First-principles data

Crystal	Symmetry	Case	Theory	Result
rock-salt CaSe	Fm-3m	temperature: 300, carriers: holes, doping: 19	r2SCAN	ratio of the maximum p-type power factor along the best axis to the worst-axis power factor at the same carrier concentration (AMSET, 300 K) 1.0; peak p-type ZT at 300 K with an assumed lattice thermal conductivity 0.29; valence-band deformation potential 1.4 eV; optical dielectric constant (AMSET input) 5.1
Mg$_{15}$Hf$_{16}$OsN$_{32}$	P$\bar{4}$m2, #115	temperature: 300, carriers: holes, doping: 19	r2SCAN	ratio of the maximum p-type power factor along the best axis to the worst-axis power factor at the same carrier concentration (AMSET, 300 K) 1.8; peak p-type ZT at 300 K with an assumed lattice thermal conductivity 0.31; valence-band deformation potential 3.1 eV; optical dielectric constant (AMSET input) 8.2; low-frequency dielectric constant used as input to AMSET 42.2